{"formula": "α-quartz silicon dioxide", "sg": "P3₂21, trigonal", "case": "Sn–Na defect pair (Sn_Si–Naᵢ), q = 0, S = 1/2, approximately C1 symmetry", "xc": "DD-PBE0 on HSE06 geometries", "net spin on all the Na atoms [electrons]": 0.00, "net spin on all the O atoms [electrons]": 0.48, "net spin on all the Si atoms [electrons]": 0.00, "net spin on all the Sn atoms [electrons]": 0.52}